Calculated properties

* Rh2Ni2Mg3In (space group Fmmm), -1.5% biaxial strain in the (100) plane: PBEsol wavenumber of the lowest-lying optical phonon at the Brillouin zone centre (negative if imaginary) 58.02 cm-1